alpha-Al2O3 (R-3c), Si on Al's site next to interstitial O, charge 0, spin 1/2, about C1 symmetry, nucleus: Al with 6 O at 1.83 to 2.03 Å, 1.85 Å from the atom with the most spin
functional: hybrid DFT (HSE06)
remark: this charge is never the stable one
quadrupole coupling eQVzz/h of ²⁷Al: 9.58 MHz
field-gradient asymmetry η: 0.87
net spin on the atom (in its Voronoi cell): -0.007 electrons
net s spin on the atom (in its PAW sphere): -0.002 electrons
net p spin on the atom (in its PAW sphere): -0.003 electrons
net d spin on the atom (in its PAW sphere): -0.002 electrons

AlN, Au substitutional on Al, charge -1, spin 1/2, about C3v symmetry, nucleus: Al with 4 N at 1.84 to 1.91 Å, 3.09 Å from the atom with the most spin, mean of 3 alike
functional: PBEsol on HSE06 geometries
quadrupole coupling eQVzz/h of ²⁷Al: -2.99 MHz
net spin on the atom (in its Voronoi cell): 0.006 electrons